r²SCAN on HSE06 geometries run on monoclinic HfO2 (space group P21/c), S on O's site next to a vacancy of O, charge -1, spin 1/2, on the O site with 3 Hf at a mean 2.08 Å and the O site with 3 Hf at a mean 2.08 Å, about C1 symmetry, nucleus: Hf with 5 O at 2.12 to 2.37 Å and 1 S at 2.37 Å, with the most spin (remark: this charge is never the stable one) finished: spin-up minus spin-down electron count in the atom's Voronoi cell = 0.382 electrons
DD-PBE0 on HSE06 geometries run on diamond cubic silicon, substitutional Pt dopant next to a substitutional Se dopant, charge 0, spin 1, about C3v symmetry, nucleus: Se with 3 Si at 2.42 Å and 1 Pt at 2.50 Å, part of the defect, 2.5 Å from the atom with the most spin (remark: the ground state is unsure; sensitive to the k-mesh) finished: spin-up minus spin-down electron count in the atom's Voronoi cell = 0.037 electrons
HSE06 run on 2H-aluminum nitride, Fe substituting for Al, charge +1, spin 2, about C3v symmetry, nucleus: Fe with 4 N at 1.89 to 1.91 Å, part of the defect and with the most spin finished: spin-up minus spin-down electron count in the atom's Voronoi cell = 3.700 electrons, atomic s spin population ρs (PAW sphere) = 0.020 electrons, local p-channel spin population (PAW-sphere projection) = 0.063 electrons, d contribution to the site's PAW-sphere spin magnetisation = 3.537 electrons
HSE06 run on 4H-silicon carbide, S substituting for C next to Ti substituting for Si, 4H polytype, charge +1, spin 1/2, on the quasi-cubic site of C and the quasi-cubic site of Si, about Cs symmetry, nucleus: Si with 3 C at 1.84 to 1.85 Å and 1 S at 2.17 Å, 3.78 Å from the atom with the most spin, mean of 2 alike (remark: not fully relaxed) finished: spin-up minus spin-down electron count in the atom's Voronoi cell = 0.011 electrons, atomic s spin population ρs (PAW sphere) = 0.002 electrons, local p-channel spin population (PAW-sphere projection) = 0.004 electrons, d contribution to the site's PAW-sphere spin magnetisation = 0.001 electrons
PBEsol on HSE06 geometries run on rock-salt magnesia, F substituting for O next to Sc substituting for Mg, charge +1, spin 1/2, about C2v symmetry, nucleus: F with 5 Mg at 2.08 to 2.24 Å and 1 Sc at 2.26 Å, part of the defect, 2.26 Å from the atom with the most spin finished: spin-up minus spin-down electron count in the atom's Voronoi cell = 0.038 electrons
r²SCAN on HSE06 geometries run on monoclinic zirconium dioxide, Ti substituting for Zr, charge -1, spin 1/2, about C1 symmetry, nucleus: Zr with 7 O at 2.06 to 2.29 Å, 3.43 Å from the atom with the most spin finished: spin-up minus spin-down electron count in the atom's Voronoi cell = 0.006 electrons
HSE06 run on A-type lanthana, Zr substituting for La next to a missing O atom, charge +2, spin 1/2, on the O site with 4 La at a mean 2.39 Å, about C3v symmetry, nucleus: La with 7 O at 2.35 to 2.93 Å, 3.82 Å from the atom with the most spin, mean of 6 alike finished: spin-up minus spin-down electron count in the atom's Voronoi cell = 0.002 electrons, d contribution to the site's PAW-sphere spin magnetisation = 0.001 electrons
r²SCAN on HSE06 geometries run on diamond (carbon), substitutional Ge dopant next to a vacancy, charge 0, spin 1, about D3d symmetry, nucleus: C with 4 C at 1.54 to 1.56 Å, 2.46 Å from the atom with the most spin, mean of 6 alike finished: spin-up minus spin-down electron count in the atom's Voronoi cell = 0.017 electrons